Computed values

## TaPaO₅ in C2/c
DFT-r2SCAN results
formation energy: -3.49 eV atom⁻¹

## WCrAlO₆ in P-31c
r²SCAN+U results
formation energy: -2.50 eV atom⁻¹